Calculated properties

Compound & Space group & Case & Method & Remark & Result \\
\hline
HfO2 (hafnium dioxide) & Pca21 & defect pair of a tantalum-for-hafnium substitution and a zirconium-for-hafnium substitution & r2SCAN meta-GGA & some electrons of Ta_Hf–Zr_Hf(-5) may be the host's own; Ta_Hf–Zr_Hf(-5) may not be converged; some electrons of Ta_Hf(-4) may be the host's own & complex binding energy (Ta_Hf′′′′ + Zr_Hf′ ⇌ (Ta_Hf-Zr_Hf)′′′′′, > 0 is attractive) 0.24 eV \\
α-quartz SiO2 & P3221 & Mg on Si's site next to Mg on Si's site & HSE06 hybrid DFT & Mg_Si–Mg_Si can rearrange into a lower defect; the host may rearrange around Mg_Si(0) & complex binding energy (Mg_Si^{×} + Mg_Si^{×} ⇌ (Mg_Si-Mg_Si)^{×}, > 0 is attractive) 4.12 eV; complex binding energy (Mg_Si′ + Mg_Si^{×} ⇌ (Mg_Si-Mg_Si)′, > 0 is attractive) 3.23 eV \\